compound, symmetry, case, method, remark, result, observed
La2Pt2SiGe3, Amm2, -1.5% uniaxial strain along [001], PBEsol, doubtful, strain-induced change in total energy 1.712 meV per atom, -
intermetallic CoNi3, "P-6m2, #187", under biaxial strain of +0.5% in the (0001) plane, r²SCAN+rVV10, -, N(E) within ~0.2 eV of E_F 1.162 states/eV per atom; average Fermi velocity 3.014 10⁵ m/s; spin polarization near the Fermi level -76.05 %; maximum spin magnetic moment on a single atom 1.992 μB; strain-induced change in total energy 0.876 meV per atom; mean in-plane stress (negative in compression) 2.422 GPa, "unstrained CoNi3 (Fm-3m): ordered moment 1.9 μB (for Co, neutron diffraction)"